First-principles data

* tetragonal Pb2NbSnO6 (I4/m): r2SCAN meta-GGA density 8.793 g/cm³, mean distance to the nearest neighbour 2.157 Å, lattice constant a 5.729 Å, lattice constant c 8.308 Å, mean distance from the Pb site to its 8 nearest neighbours 2.758 Å
* hexagonal HfRuN2 (P-6m2): DFT (PBE) density 11.57 g/cm³, mean distance to the nearest neighbour 2.226 Å, lattice constant a 3.128 Å, lattice constant c 5.211 Å, mean distance from the Ru site to its 6 nearest neighbours 2.224 Å
* orthorhombic RbScHf2O6 (Amm2): r2SCAN meta-GGA density 7.016 g/cm³, mean distance to the nearest neighbour 2.093 Å, lattice constant a 8.145 Å, lattice constant b 5.696 Å, lattice constant c 5.952 Å, mean distance from the Rb site to its 20 nearest neighbours 3.254 Å
* β-Si3N4 (P6_3/m): DFT (PBEsol) density 3.151 g/cm³, mean distance to the nearest neighbour 1.741 Å, lattice constant a 7.648 Å, lattice constant c 2.919 Å, mean distance from the Si site to its 4 nearest neighbours 1.744 Å; vs measured: density = 3.187 g/cm³ (β, X-ray density), a = 7.595 Å (β)
* TiNbO4 (Cmmm): DFT (PBEsol) density 5.145 g/cm³, mean distance to the nearest neighbour 1.982 Å, lattice constant a 6.621 Å, lattice constant b 6.756 Å, lattice constant c 2.955 Å, mean distance from the Nb site to its 6 nearest neighbours 2.022 Å
* tetragonal Ba4PbHf5O15 (P4/mmm): DFT (PBE) density 8.545 g/cm³, mean distance to the nearest neighbour 2.264 Å, lattice constant a 4.188 Å, lattice constant c 20.93 Å, mean distance from the Hf site to its 6 nearest neighbours 2.094 Å
* tetragonal W4VN5 (I4/m): DFT (PBEsol) density 14.34 g/cm³, mean distance to the nearest neighbour 2.102 Å, lattice constant a 6.854 Å, lattice constant c 4.222 Å, mean distance from the W site to its 6 nearest neighbours 2.185 Å
* Ni4Bi3Sb (P-6m2): DFT (PBEsol) density 11.11 g/cm³, mean distance to the nearest neighbour 2.606 Å, lattice constant a 4.051 Å, lattice constant c 10.34 Å, mean distance from the Ni site to its 8 nearest neighbours 2.651 Å
* hexagonal BN (P-6m2): rev-vdW-DF2 density 2.319 g/cm³, mean distance to the nearest neighbour 1.451 Å, lattice constant a 2.513 Å, lattice constant c 6.498 Å, shortest distance from B to another atom 1.451 Å; vs measured: a = 2.504, c = 6.674 Å (α-BN, graphite type); BN (zincblende, F-43m): density = 3.49 g/cm³ (ceramic, sintered compact)
* rock-salt TiN (Fm-3m): DFT (PBEsol) density 5.507 g/cm³, mean distance to the nearest neighbour 2.105 Å, lattice constant a 4.210 Å, mean distance from the Ti site to its 6 nearest neighbours 2.105 Å; vs measured: density = 5.4 g/cm³ (face-centred cubic, 298 K), a = 4.244 Å
* orthorhombic Sn3Zr3N8 (Imm2): DFT (PBEsol) density 6.567 g/cm³, mean distance to the nearest neighbour 2.114 Å, lattice constant a 6.387 Å, lattice constant b 6.438 Å, lattice constant c 9.124 Å, mean distance from the Zr site to its first shell of neighbours 2.172 Å
* trigonal GaAl2As3 (P3m1): DFT (PBEsol) density 4.220 g/cm³, mean distance to the nearest neighbour 2.456 Å, lattice constant a 4.014 Å, lattice constant c 9.828 Å, mean distance from the As site to its 4 nearest neighbours 2.458 Å
* trigonal Pb2MgS2Se (P3m1): DFT (PBEsol) density 6.763 g/cm³, mean distance to the nearest neighbour 2.811 Å, lattice constant a 4.046 Å, lattice constant c 10.07 Å, mean distance from the Mg site to its 6 nearest neighbours 2.729 Å
* zinc-blende GaN (F-43m): DFT (PBE) density 5.893 g/cm³, mean distance to the nearest neighbour 1.971 Å, lattice constant a 4.553 Å, mean distance from the Ga site to its 4 nearest neighbours 1.971 Å; vs measured: density = 6.095 g/cm³ (zincblende), a = 4.5 Å (zincblende, 298 K)
* tetragonal In6ScBN8 (P-42m): DFT (PBEsol) density 6.479 g/cm³, mean distance to the nearest neighbour 1.974 Å, lattice constant a 4.776 Å, lattice constant c 9.626 Å, mean distance from the Sc site to its 4 nearest neighbours 2.095 Å
* tetragonal GeO2 (P4_12_12), pressure: 6 GPa: DFT-LDA density 5.383 g/cm³, mean distance to the nearest neighbour 1.746 Å, shortest distance from Ge to another atom 1.746 Å; vs measured: GeO2 (phase not stated) at ambient pressure: density = 4.25 g/cm³
* NiAs-type BiRh: DFT (PBE) density 11.98 g/cm³, mean distance to the nearest neighbour 2.804 Å, lattice constant a 4.178 Å, lattice constant c 5.720 Å, mean distance from the Rh site to its 8 nearest neighbours 2.818 Å; vs measured: density = 12.5 g/cm³ (X-ray), a = 4.089, c = 5.664 Å (NiAs type, 293 K)
* orthorhombic Al3SbAs2 (Imm2): DFT (PBEsol) density 3.929 g/cm³, mean distance to the nearest neighbour 2.490 Å, lattice constant a 4.126 Å, lattice constant b 12.38 Å, lattice constant c 5.834 Å, mean distance from the Sb site to its 4 nearest neighbours 2.637 Å
* trigonal ZrSiGe2 (P3m1): DFT (PBE) density 4.373 g/cm³, mean distance to the nearest neighbour 2.516 Å, lattice constant a 4.025 Å, lattice constant c 21.48 Å, mean distance from the Zr site to its 4 nearest neighbours 2.648 Å
* CsTlSnF6 (P3m1): DFT (PBEsol) density 5.563 g/cm³, mean distance to the nearest neighbour 2.185 Å, lattice constant a 6.159 Å, lattice constant c 5.180 Å, mean distance from the Tl site to its 12 nearest neighbours 3.157 Å
* tetragonal MgSn3O4 (P4mm): PBE+D3(BJ) density 5.345 g/cm³, mean distance to the nearest neighbour 2.146 Å, lattice constant a 3.870 Å, lattice constant c 9.218 Å, mean distance from the Mg site to its 4 nearest neighbours 1.984 Å
* tetragonal CdSn3Cu2O6 (P4mm): PBE+D3(BJ) density 6.489 g/cm³, mean distance to the nearest neighbour 2.108 Å, lattice constant a 3.885 Å, lattice constant c 11.73 Å, mean distance from the Cu site to its 4 nearest neighbours 1.963 Å
* rhombohedral YInFe2O6 (R32): DFT (PBEsol) density 6.590 g/cm³, mean distance to the nearest neighbour 1.974 Å, lattice constant a 5.347 Å, lattice constant c 12.56 Å, mean distance from the Fe site to its 6 nearest neighbours 1.935 Å
* cubic ScHfCo2 (Pm-3m): DFT (PBE) density 9.066 g/cm³, mean distance to the nearest neighbour 2.701 Å, lattice constant a 6.300 Å